SevenNet-l3i5 (machine-learned potential) run on cesium potassium sodium arsenide Cs3K2NaAs2 (space group C2/m) (remark: doubtful: the cell and its end members may not have kept one structure) finished: mixing energy relative to Cs3Na3As2 and Cs3K3As2 in the R-3m structure = -2.965 meV atom⁻¹